{"formula": "a Ga dangling bond (backed by two As and one O) near the interface of Al2O3 on cation-terminated In0.5Ga0.5As(001)", "case": "0.5 Å into the In0.5Ga0.5As from interface 1, the upper cation-terminated (001) face of In0.5Ga0.5As against Al2O3, total charge 0, reaction: Ga-H → bare Ga + H on a nearby anion", "xc": "r²SCAN", "remark": "one path at one site in one model; only H's modes are counted; not checked against measurements", "zero-point vibrational energy (ZPVE) correction to the forward barrier height, with H [eV]": -0.060, "ZPE correction to the forward barrier (D) [eV]": -0.042, "zero-point shift of the backward barrier, protium [eV]": -0.156, "zero-point shift of the backward barrier, ²H [eV]": -0.110, "ΔZPE of reaction for H [eV]": 0.096, "ΔZPE of reaction for D [eV]": 0.068}
{"formula": "an O vacancy near the interface of SiO2 on the polar faces of 4H-SiC (model 3)", "case": "0.7 Å into the amorphous SiO2 from interface 1, the Si face, (0001), of 4H-SiC against SiO2, total charge 0, reaction: among the atoms of Si-Si + H2, a step that breaks H-H and forms Si-H and Si-H", "xc": "r²SCAN", "remark": "one path at one site in one model; a more direct path may be much lower; only H's modes are counted; not checked against measurements", "zero-point vibrational energy (ZPVE) correction to the forward barrier height, with H [eV]": 0.048, "ZPE correction to the forward barrier (D) [eV]": 0.034, "zero-point shift of the backward barrier, protium [eV]": -0.105, "zero-point shift of the backward barrier, ²H [eV]": -0.075, "ΔZPE of reaction for H [eV]": 0.153, "ΔZPE of reaction for D [eV]": 0.108}
{"formula": "pristine Si-O bond near the interface of non-crystalline SiO₂ on β-Ga₂O₃(2̄01)", "case": "1.7 Å into the amorphous SiO2 from interface 1, total charge 0, reaction: Si-O + H2O → Si-OH + H-O", "xc": "r²SCAN", "remark": "one path at one site in one model; the bonds that change differ from those named; only H's modes are counted, with one too many at the saddle; not checked against measurements", "zero-point vibrational energy (ZPVE) correction to the forward barrier height, with H [eV]": 0.006, "ZPE correction to the forward barrier (D) [eV]": 0.004, "zero-point shift of the backward barrier, protium [eV]": 0.072, "zero-point shift of the backward barrier, ²H [eV]": 0.051, "ΔZPE of reaction for H [eV]": -0.066, "ΔZPE of reaction for D [eV]": -0.046}
{"formula": "a Si dangling bond (backed by three Si) near the interface of HfO2 on Si(001)", "case": "0.7 Å into the Si from interface 2, the lower (001) face of Si against HfO2, total charge -1, reaction: Si-H → H in one of that atom's back bonds", "xc": "r²SCAN", "remark": "one path at one site in one model; a carrier stays in the bands, so the reacting atoms have another charge; only H's modes are counted; the same calculation in HSE06 missed its lab check", "zero-point vibrational energy (ZPVE) correction to the forward barrier height, with H [eV]": -0.034, "ZPE correction to the forward barrier (D) [eV]": -0.024, "zero-point shift of the backward barrier, protium [eV]": -0.035, "zero-point shift of the backward barrier, ²H [eV]": -0.025, "ΔZPE of reaction for H [eV]": 0.001, "ΔZPE of reaction for D [eV]": 0.001}